Computed values

Formula	Space group	Case	Method	Result
monoclinic ordered PbCdS0.5Se1.5	No. 6	gallium-on-cadmium substitution (next to 1 S and 5 Se), 25% Ga-doped	PBE	unit cell dimension a 7.511 Å; unit cell dimension b 4.080 Å; unit cell dimension c 7.424 Å; ⟨d_NN⟩ (dopant site, 6-fold coordination) 2.881 Å; relative change in mean atomic volume 1.123 %
trigonal GST	-	lead-on-antimony substitution, 7.14% Pb-doped	rVV10	unit cell dimension a 4.350 Å; unit cell dimension c 17.25 Å; ⟨d_NN⟩ (dopant site, 6-fold coordination) 3.242 Å; relative change in mean atomic volume -0.622 %